formula & space group & theory & result \\
\hline
TaV2Sn & P4/mmm & r²SCAN & V$_{zz}$ at the Ta nucleus -25.6 ×10²¹ V/m²; quadrupole asymmetry parameter for tantalum 0.00; magnitude of the Ta quadrupole coupling constant 1963 MHz; highest zero-field quadrupole resonance frequency of the Ta nuclei 421 MHz; V$_{zz}$ at the V nucleus -6.07 ×10²¹ V/m²; quadrupole asymmetry parameter for vanadium 0.30 \\
tetragonal Fr$_{2}$RbNbTe$_{4}$ & I-42m, tetragonal & r²SCAN+rVV10 & V$_{zz}$ at the Fr nucleus -23.7 ×10²¹ V/m²; quadrupole asymmetry parameter for francium 0.34; V$_{zz}$ at the Rb nucleus -5.74 ×10²¹ V/m²; quadrupole asymmetry parameter for rubidium 0.00; magnitude of the Rb quadrupole coupling constant 18.5 MHz; highest zero-field quadrupole resonance frequency of the Rb nuclei 9.26 MHz \\
AgZnIrF6 & P-31c & r²SCAN & V$_{zz}$ at the Ag nucleus -2.11 ×10²¹ V/m²; quadrupole asymmetry parameter for silver 0.00; V$_{zz}$ at the Zn nucleus 2.83 ×10²¹ V/m²; quadrupole asymmetry parameter for zinc 0.00; magnitude of the Zn quadrupole coupling constant 8.34 MHz; highest zero-field quadrupole resonance frequency of the Zn nuclei 2.50 MHz \\
monoclinic Zr$_{2}$SeS$_{3}$ & C2/m, monoclinic & r²SCAN+rVV10 & V$_{zz}$ at the Se nucleus -0.98 ×10²¹ V/m²; quadrupole asymmetry parameter for selenium 0.83 \\